We ran HSE06 ΔSCF on r²SCAN+rVV10 geometries on a B atom (in B2H6; bonded to 3 H, and to O of the surface) of reacted B2H6 (rearranged) on amorphous Al2O3 surface with OH at an areal density of 7.2 nm⁻² (coverage 0.90 per nm²) (remark: not checked against measurements; one small patch, and a learned potential made the glass; the surface is metastable, as it has a lower form; other products may be lower) and found that its BE(B 1s) − BE(B 1s, B bonded to 4 H and B in B2H6 gas) is -1.26 eV.
When the point defect V(B) in cubic boron nitride (F-43m) (charge -3, atom: B with 4 N at 1.46 to 1.62 Å, 2.5 Å from the defect) is calculated with r²SCAN ΔSCF (remark: such values missed their lab check, which had only other elements), the change in boron 1s binding energy from its perfect-crystal value is -2.30 eV, the initial-state component of the boron 1s XPS chemical shift, referenced to the defect-free host is -2.32 eV and the ΔEB(B 1s) due to final-state effects (vs. the pristine host) is 0.02 eV.
When a B atom (bonded to 3 Cl, and to O of the surface) of intact adsorbed BCl3 on dried non-crystalline SiO2 with strained, surface-exposed Si and free OH at an areal density of 1.4 nm⁻² (coverage 0.69 per nm²) is calculated with PBEsol ΔSCF on r²SCAN+rVV10 geometries (remark: not checked against measurements; one small patch, and a learned potential made the glass; the surface is metastable, as it has a lower form; at best metastable, as a reacted form is lower), the ΔBE(B 1s) vs. gas-phase BCl3 (reference B bonded to 3 Cl) is -1.09 eV.
We ran r²SCAN ΔSCF on r²SCAN+rVV10 geometries on a B atom (in B2H6; bonded to 4 H) of reacted B2H6 (rearranged) on pristine p(2×2)-reconstructed Si(100) with buckled dimers (coverage 0.85 per nm²) (remark: not checked against measurements; other products may be lower) and found that its BE(B 1s) − BE(B 1s, B bonded to 4 H and B in B2H6 gas) is -2.57 eV, its initial-state B 1s binding energy shift with respect to B bound to 4 H and another B in gaseous B2H6 is 0.22 eV and its final-state contribution to the B 1s core-level shift relative to B bonded to 4 H and B in gas-phase B2H6 is -2.79 eV.